Mo2RhB2 [Pnnm, no. 58], (2 2 1) facet | DFT-r2SCAN | work function: 4.89 eV
Ti4InN2 [Cmcm, no. 63], (0 2 3) facet | DFT-r2SCAN | work function: 3.65 eV
Y2In3 [P4/mbm, no. 127], (2 0 1) facet | DFT-r2SCAN | work function: 3.98 eV
Ta2Nb3B6 [Cmmm, no. 65], (1 1 1) facet | DFT-r2SCAN | work function: 4.24 eV
C40 niobium disilicide, (10-12) facet | DFT (LDA) | work function: 4.95 eV; vs experimental value: NbSi2 (P6222): work function = 4.2 eV
Ni7Pt4 [P-1, no. 2], (1 1 2) facet | DFT-r2SCAN | work function: 5.04 eV
Nb2C [Pnma], (101) surface | r²SCAN+rVV10 | work function: 3.73 eV
YCu2Te3 [C2/m, no. 12], (2 0 -1) facet | r²SCAN+rVV10 | work function: 4.90 eV
La2Cu2Ag [Cmmm, no. 65], (1 1 1) facet | DFT (LDA) | work function: 3.28 eV
C11b tungsten disilicide, (1 0 3) facet | DFT-r2SCAN | work function: 4.55 eV; vs experimental value: WSi2 (I4/mmm): work function = 4.62 eV
Tc3Pd [P63/mmc, no. 194], (0001) facet | DFT-r2SCAN | work function: 5.08 eV
Ti2Ta2C3 [R-3m, no. 166], (10-17) facet | DFT-r2SCAN | work function: 4.37 eV
Ta3WRu [Cmcm, no. 63], (1 1 0) facet | DFT-r2SCAN | work function: 4.07 eV
Tb6HgSe4 [Cmcm, no. 63], (0 1 3) facet | r²SCAN+rVV10 | work function: 3.65 eV
Mn3Pt7 [C2/m, no. 12], (1 0 0) facet | DFT-r2SCAN | work function: 4.51 eV
Ti6IrZn [Pm-3], (111) surface | DFT-r2SCAN | work function: 3.51 eV